Simulation summary

At the Boltzmann equation in r²SCAN, with Sb's mass set to 69.7 level, GaSbO4 [P21/c, #14] (temperature: 300, mass of: Sb, mass: 69.7) shows a Tr(κ_ph)/3 at T = 300 K from the phonon Boltzmann equation at the r2SCAN level, with one atomic species assigned a different mass of 19.44 W/(m K), a largest eigenvalue of κ_lat (r2SCAN, phonon BTE, T = 300 K, one element's mass altered) of 25.59 W/(m K), a lattice thermal conductivity along the least conductive direction at 300 K (BTE, r2SCAN, one element's atomic mass modified) of 15.99 W/(m K), a lattice thermal conductivity anisotropy κ_max/κ_min at 300 K with one element's mass changed (BTE, r2SCAN) of 1.60, an isotopically pure average lattice thermal conductivity at 300 K (r2SCAN, BTE, one element's mass changed) of 19.63 W/(m K) and a mean phonon Γ/ω at 300 K (r2SCAN BTE, atomic mass of one species altered) of 1.08 %.
According to r²SCAN+rVV10, the KBa3AgHgBi2(1 1 2) surface [Pmm2, #25] has a surface energy σ of 0.53 J m-2.
At the the bands' velocities (r²SCAN, with PBEsol's spin-orbit correction) level, Ta3B2 [Cmmm, #65] (spin-orbit: if heavy) shows a ħω_p (r2SCAN, incl. any SOC correction) of 4.54 eV.
At the r²SCAN+rVV10 level, the K5InSe4(0 1 1) surface [P21/m, #11] shows a surface energy σ of 0.30 J m-2.
At the r²SCAN, from the Fermi surface level, Os4AlSi3 [R3] shows a ⟨ħω_p⟩ of 2.55 eV.
According to r²SCAN+rVV10, GaCCl6F [P-1, #2] has a formation energy per atom of -0.99 eV/atom.
At the Boltzmann equation in PET-OMat, on a structure that the potential relaxed and DFT didn't level, BaFeN2 [Cmce] (temperature: 300) shows a relative coherence contribution to the lattice thermal conductivity at 300 K (BTE, machine-learned potential) of 6.69 %, a proportion of heat-carrying phonon scattering due to 4-phonon interactions at 300 K (Peierls-Boltzmann equation, machine-learning force field) of 7.0 %, a Λ_50 at 300 K (phonon BTE, MLIP) of 22.5 nm, a BTE-calculated a-axis lattice thermal conductivity κ_L at T = 300 K using a machine learning potential (MLP) of 3.91 W/(m K), a κ_L along b at 300 K (BTE, MLIP) of 1.97 W/(m K) and a MLIP-based BTE lattice thermal conductivity along c at 300 K of 3.76 W/(m K).
According to HSE06, Zn2GeSiAs4 [P2221, #17] has a formation energy per atom of -0.25 eV/atom.
At the PBEsol level, CdIn [Pm-3m, #221] (wavelength: 633, thickness: 10) shows a spectrally averaged (400–700 nm) volume-normalised absorption of a small nanosphere in water of 2.8 μm² per μm³, a spectrally averaged (700–1350 nm) volume-normalised absorption of a small nanosphere in water of 0.6 μm² per μm³ and an average interband ε_2 from 800 to 2500 nm of 59.5.
According to r2SCAN, Sc4SbSeBr4 [P2/c, #13] has a modulus of rigidity (G) of 11 GPa and an E of 29 GPa.
At the r2SCAN level, Zn3P2 [Ia-3, #206] shows a calculated E_g (direct) of 0.63 eV. As measured, Zn3P2 (P42/nmc) has a band gap of 1.5 eV (300 K, direct).
At the BSE on r²SCAN level, (NO)(PF6) [P1, #1] shows a linear dichroism in O K-edge XAS of 15.51 Mb and a redshift of the first oxygen K-edge peak from the conduction band onset by the Bethe-Salpeter equation of 8.0 eV.
According to r²SCAN+rVV10, Ba2HgTeO6 [Fm-3m, #225] has a mass per unit volume of 7.75 g/cc and an atomization energy per atom of 4.48 eV/atom.
According to r2SCAN, Co4Cr2O9 [P321, #150] has a mean atomic volume of 8.8 Å³ per atom.
At the r2SCAN level, the Ta5W4B2(1 3 1) surface [Cmmm, #65] shows a workfunction of 4.49 eV.
At the r2SCAN level, ordered Ta0.5Nb0.5C [R-3m, #166] shows a formation energy per atom of -0.67 eV/atom.